vdW-DF2 predicts that PbClI in C2/m, No. 12 has a harmonic average of the effective mass of holes over crystal directions of 1.488 m_0.
r²SCAN gives Föppl-structure lithium peroxide (uniaxially strained by +1.5% along [1-100], zero transverse strain) (remark: doubtful) a harmonic average of the effective mass of holes over crystal directions of 2.578 m_0.
r²SCAN predicts that ZnMgSe₂ in Pmc2₁, No. 26 has a harmonic average of the effective mass of holes over crystal directions of 0.455 m_0.
r²SCAN predicts that Ba₂SrIn₂As₄ in C2/m, No. 12 has a harmonic average of the effective mass of holes over crystal directions of 0.613 m_0.
rev-vdW-DF2 gives Hf3Zr2SSe9 in P3m1 (remark: doubtful: the gap is so narrow that the bands may be inverted) a harmonic average of the effective mass of holes over crystal directions of 0.249 m_0.
HSE06+D3 predicts that C₉H₆FNO₃Se in P-1, No. 2 (remark: doubtful) has a harmonic average of the effective mass of holes over crystal directions of 3.402 m_0.
SG4 gives Pb₃HgSSe₃ in Cm, No. 8 a harmonic average of the effective mass of holes over crystal directions of 0.353 m_0.
rev-vdW-DF2 gives PtN₂O₂ in R-3m, No. 166 a harmonic average of the effective mass of holes over crystal directions of 3.661 m_0, a Voigt–Reuss–Hill shear modulus of 20.93 GPa, a modulus of elasticity (Hill average) of 53.92 GPa, a C11 of 194.3 GPa and a C12 of 51.70 GPa.
rVV10 gives carbon disulphide in R-3c, No. 167 (under 1 GPa) a harmonic average of the effective mass of holes over crystal directions of 1.666 m_0 and an optical transition energy (median) of 3.926 eV.
GGA-PBEsol gives Mg₇S₂Se₂Te₃ in R3m, No. 160 a harmonic average of the effective mass of holes over crystal directions of 0.503 m_0.
GGA-PBEsol predicts that Li₄Nb₄SO₇ in Cm, No. 8 ((001) in-plane biaxial strain of +1.5%) has a harmonic average of the effective mass of holes over crystal directions of 0.696 m_0, an elastic strain energy of 3.941 meV/atom and an average in-plane stress (tensile positive) of 4.386 GPa.
OFR2 predicts that CsNa₂Au₃Sb₂ in R-3m, No. 166 has a harmonic average of the effective mass of holes over crystal directions of 0.197 m_0 and an optical transition energy (median) of 2.168 eV.